First-principles data

HISS run on tetragonal AlYO2S (P4mm) finished: C33 = 199.2 GPa, C44 = 55.24 GPa, ν (Hill average) = 0.259, longitudinal acoustic velocity (polycrystalline average) = 7.575 km s⁻¹, transverse sound velocity vt of the polycrystalline aggregate = 4.318 km s⁻¹, Debye temperature ΘD from the average sound velocity = 587.2 K
PBEsol run on rhombohedral Ga3InPSb3 (R3m) finished: C33 = 105.5 GPa, C44 = 27.20 GPa, ν (Hill average) = 0.268, empirically estimated Vickers hardness = 4.512 GPa, longitudinal acoustic velocity (polycrystalline average) = 4.176 km s⁻¹, transverse sound velocity vt of the polycrystalline aggregate = 2.351 km s⁻¹
PBEsol run on tetragonal Ti4TaC5 (I4/m) finished: C33 = 597.6 GPa, C44 = 194.8 GPa, ν (Hill average) = 0.203, longitudinal acoustic velocity (polycrystalline average) = 8.916 km s⁻¹, transverse sound velocity vt of the polycrystalline aggregate = 5.441 km s⁻¹, Debye temperature ΘD from the average sound velocity = 826.9 K
PBEsol run on tetragonal Ga2BaSe4 (I4/m) finished: C33 = 54.42 GPa, C44 = 1.51 GPa, ν (Hill average) = 0.344